Simulation summary

## F6 Pd1 Sr1 Zn1 in P312, trigonal, (11-20) facet, F-terminated, with F and F beneath
r2SCAN results
displacement of surface fluorine atoms away from the middle of the slab: -0.12 Å

## Ag1 F6 Sc1 Zn1 in P-31c, trigonal, (0001) facet, terminated by a half-occupied layer of Ag, with 3 F beneath
r2SCAN results
tensile surface stress τ averaged over in-plane directions: -0.5 N/m

## Cu1 O1 Sc1 Se1 in P4/nmm, tetragonal, (101) facet, Sc-terminated, with CuO beneath
r2SCAN results
displacement of surface scandium atoms away from the middle of the slab: -0.25 Å

## Br1 Cs1 F1 in I4/mmm, tetragonal, (101) facet, Cs-terminated, with F beneath, from the bulk band edges
r2SCAN+rVV10 results
CBM depth below vacuum: 2.75 eV

## 4H-zinc sulfide in P63mc, hexagonal, (21-30) facet, ZnS-terminated, with Zn2S2 beneath, from the bulk band edges
HSE06 results
CBM depth below vacuum: 3.38 eV
experimental value: ZnS (cubic, F-43m): electron affinity = 3.9 eV (298 K)

## Au1 Cu1 Se4 in P21/m, monoclinic, F incorporated on the Se sublattice (F(Se)), site 2e at 0.65 0.25 0.07
HSE06 results
(+/0) level relative to the valence band maximum: 0.47 eV
(+/0) level's depth below the conduction band minimum: 0.02 eV

## Ruddlesden-Popper Sr2MnO4, neutral Sr vacancy (V(Sr)), Sr-rich
r2SCAN+U results
change in net magnetic moment: 2 μ_B

## H6 Mg2 Na2 Ni1 in Pnma, orthorhombic, H vacancy (V(H)), site 8d at 0.22 0.48 0.87
r2SCAN with HSE06 band edges results
(+/0) level relative to the valence band maximum: 0.98 eV
(+/0) level's depth below the conduction band minimum: 1.62 eV
(0/−) level relative to the valence band maximum: 1.63 eV
(0/−) level's depth below the conduction band minimum: 0.97 eV

## Ir1 O6 Sr1 Te1 in P312, trigonal, (10-11) facet, terminated by 2 O, with Ir beneath, from the bulk band edges
r2SCAN results
IP: 5.03 eV

## monoclinic HfO2 in P21/c, Ca on Hf's site next to N on O's site
r2SCAN results
remark: the host may rearrange around N_O(+3)
binding energy E_b (> 0 is attractive) for (Ca(Hf)–N(O))[+] from Ca(Hf)[2−] + N(O)[3+]: 2.34 eV

## Al1 Cu1 Se1 Te1 in Cc, monoclinic, (11-1) facet, Cu-terminated, with Se and Cu beneath, from the bulk band edges
HSE06 results
IP: 5.55 eV

## Fe7 W6 in R-3m, rhombohedral, (10-11) facet, terminated by a half-occupied layer of W, with 2 Fe beneath
r2SCAN results
vacuum work function: 4.35 eV

## Ag2 Be1 S4 Si1 in I-4, tetragonal, Sr incorporated on the Ag sublattice (Sr(Ag)), site 2c at 0 0.5 0.25
r2SCAN with HSE06 band edges results
(+/−) level relative to the valence band maximum: 2.96 eV
(+/−) level's depth below the conduction band minimum: 0.42 eV

## ordered In0.5Ga0.5N in I-42d, tetragonal, Si incorporated on the Ga sublattice (Si(Ga))
HSE06 results
(+/0) level relative to the valence band maximum: 1.49 eV
(+/0) level's depth below the conduction band minimum: 0.01 eV

## Cd1 Mg1 Te4 Zn2 in I-42m, tetragonal, In incorporated on the Cd sublattice (In(Cd)), in the growth that favours it most
r2SCAN+rVV10 with HSE06 band edges results
E_f(q = +1, E_F = E_VBM): -0.87 eV
E_f(q = -1, E_F = E_VBM): 2.94 eV

## C2H2F3KO4S in P21/c, monoclinic, (100) facet, F-terminated, with F and H beneath, from the bulk band edges
HSE06 results
IP: 8.04 eV

## strontium selenate in P21/c, monoclinic, O vacancy (V(O)), site 4e at 0.41 0.22 0.12
r2SCAN with HSE06 band edges results
remark: further charges may be stable
full width at half maximum of the emission band at 300 K for electron capture at charge +1: 0.70 eV

## Bi2 O7 Si2 in C2/m, monoclinic, P incorporated on the Si sublattice (P(Si)), in the growth that favours it most
r2SCAN with HSE06 band edges results
remark: further charges may be stable
E_f(q = +1, E_F = E_VBM): -1.98 eV
E_f(q = 0, E_F = E_VBM): 0.76 eV
E_f(q = -1, E_F = E_VBM): 5.18 eV

## Fe1 P4 Si4 in P1, triclinic, O incorporated on the P sublattice (O(P)), site 1a at 0.76 0.64 0.56
r2SCAN with HSE06 band edges results
ZPL position for hole capture by a center of charge 0: 1.40 eV
reorganisation energy λ for hole capture by a centre of charge 0: 0.21 eV
mean phonon energy ħω for hole capture at q = 0: 38 meV
lower limit on the Huang–Rhys factor for hole capture by a center of charge 0: 5.4
classical barrier for nonradiative hole capture in charge state 0: 1.72 eV
luminescence band maximum for radiative capture of a hole by the defect with charge 0: 1.19 eV

## Ga1 O6 Sc3 in R-3, rhombohedral, N incorporated on the O sublattice (N(O)), site 18f at 0.03 0.21 0.4
r2SCAN with HSE06 band edges results
unpaired-spin count for q = +3: 0.00
unpaired-spin count for q = +2: 1
unpaired-spin count for q = +1: 0.00
unpaired-spin count for q = 0: 1
unpaired-spin count for q = -1: 0.00

## dimolybdenum nitride in Pmmn, orthorhombic, neutral Mo vacancy (V(Mo)), site 2a at 0.25 0.25 0.66, Mo-rich
r2SCAN results
formation energy before relaxation: 1.87 eV
change in net magnetic moment: 0.0 μ_B

## H8 K1 N3 in C2221, orthorhombic, (110) facet, H-terminated, with H and NH3 beneath, from the bulk band edges
r2SCAN+rVV10 results
CBM depth below vacuum: 1.09 eV

## Al2 Au3 Sr1 in Pnma, orthorhombic, (001) facet, terminated by Sr (out of SrAu), with Au (out of SrAu) and 2 Al beneath
r2SCAN results
displacement of surface strontium atoms away from the middle of the slab: -0.27 Å

## Cu3NbSe2S2 in Cmm2, Mg on Cu's site, site 4c at 0.25 0.25 0.48
r2SCAN with HSE06 band edges results
remark: further charges may be stable
(+/0) level relative to the valence band maximum: 1.61 eV
(+/0) level's depth below the conduction band minimum: 0.71 eV